At the dielectric-dependent r2SCAN hybrid on r2SCAN geometries level, interstitial Ga at the perfect 60° dislocation in silicon (Fd-3m) (Burgers vector 1/2⟨110⟩, line along ⟨110⟩, glide plane (111), core structure: glide set, with a 5/7 ring and its core atoms paired along the line, one defect per 15.4 Å of line) (remark: the same calculation in r2SCAN missed its lab check) shows a binding energy to the dislocation (positive if they attract, charge +1) of 1.71 eV.